First-principles data

We ran r2SCAN on an O atom (bonded to 2 Ga and 1 Zn; 3.10 Å from the defect) at interstitial H (charge -1; as H on metal; nearest metals In at 1.7 Å, Zn at 3.0 Å, Ga at 3.2 Å, Zn at 3.4 Å and Zn at 3.5 Å) in amorphous InGaZnO4 generated with a cooling rate of 270 K/ps (remark: such values missed their lab check; a learned potential made the glass; usually not the lowest form at this charge) and found that its ¹⁷O quadrupole coupling C_Q (eQV_zz/h) is 5.46 MHz and its ηQ is 0.39.